DFT results

Sc6ZrSe8 (scandium zirconium selenide) (space group I4/mmm, tetragonal) was studied in DFT (LDA), where its density of electronic states g(E) within roughly 0.4 eV on either side of the Fermi level equals 0.528 states/eV per atom. Sc6Sn2N (scandium tin nitride) (space group Fm-3m, cubic) was studied in MACE-MPA-0 (machine-learned potential), where its enthalpy of formation equals -0.8 eV/atom. The (100) surface of Ca2Zr3O8 (space group C2/m) (5.2 Å film) was studied in SG4, where its ionisation energy equals 4.1 eV. Within DFT (LDA), neutral interstitial titanium in ordered Hf0.5Ti1.5Ga (space group Pmc2_1, orthorhombic) (24-atom host supercell, chemical potentials taken from the elemental phases) (remark: doubtful: it includes the strain energy of another functional's geometry) is found to have an E_form of 1.2 eV.